According to DD-PBE0, interstitial oxygen in amorphous InGaZnO4 (site with a peroxide configuration at q = 0, O–Ga = 1.94 Å and O–In = 2.21 Å on one O, O–In = 2.10 Å and O–Zn = 2.17 Å on the other) (remark: a learned potential made the glass; not checked against measurements, and a related check on crystals missed; a single hole may be bound too weakly; one site in one model) has a U_eff of -0.80 eV. According to HSE06, an interstitial C atom close to the interface between SiO2 and 4H-SiC(11-20) (interface 1, 0.9 Å inside the a-SiO2, the +2 charge state binding to 1 C and 2 Si, the -2 state to 1 C and 2 Si) (remark: one site in one model; includes a wider rearrangement of the stack; the defect moves or rebonds away from this site; this method missed its lab check) has an effective U for charge state 0 of 1.53 eV. At the r²SCAN level, a Si dangling bond (backed by three Si, a centre of the Pb family) near the interface of Si(001)/SiO2 interface, model 3 (0.9 Å on the silicon side of interface no. 1) (remark: one site in one model; the same calculation in HSE06 failed its lab check) shows an effective U for charge state 0 of 0.74 eV.